Compound, Symmetry, Case, Theory, Work function [eV]
CrWNb2C2, P4mm, "(110) slab, film thickness 4.4 Å", HISS, 4.19
Ti5VGa6, Immm, "(001) surface, 5.8 Å film", r2SCAN, 4.16
CuAu, I41/amd, "(100) slab, film thickness 11.3 Å", rev-vdW-DF2, 5.00
AgZr5, P4/mmm, "(101) slab, film thickness 9.2 Å", PBEsol, 3.52